Computed values

GW (G₀W₀@PBE) predicts that TlBiSeTe (space group R3m) has a calculated minimum direct band gap of 0.473 eV.